DFT results

PBE0-D3(BJ)//ωB97X-D3(BJ) predicts that the gas-phase dissociative ionization e⁻ + Hf(OMe)4(SMe2) → Hf(OMe)4 + Me2S⁺ + 2 e⁻ (remark: not checked against measurements) has a reaction threshold energy from thermochemistry at 0 K of 8.84 eV.

DFT (LDA) gives an NbOI2-type monolayer of TaOClI (Cl above, I below) (optimized after seeding polar displacements) (remark: the same calculation in r2SCAN+rVV10 missed its lab check; it has no polar well) a metal-site polar displacement along the M–O chains of 0.000 Å.

RPBE predicts that diffusion of the pair of substitutional Mg and a vacancy on Si sites along the (011) twin boundary in C54 TiSi2 (axis convention a < b < c (shortest to longest)) (remark: not checked against measurements) has a diffusion barrier along [100] of 1.56 eV, a diffusion barrier along [01-1] of 1.53 eV, an excess migration barrier over bulk for the easiest direction of 0.52 eV and a migration barrier in the easiest direction minus the bulk's, plus the segregation energy of -0.20 eV.

TASK on r²SCAN geometries predicts that 4H-SiC (P63mc) with S on 6.25% of the Si sites (3.0×10²¹ cm⁻³) (periodic array of neutral dopants, site beside 4 C (quasi-cubic), at the undoped r2SCAN lattice, site symmetry m, no spin-orbit coupling) (remark: not checked against measurements; one dopant per cell can't show mixed charge states) has a number of free charge carriers in the host bands per impurity atom of 0.00.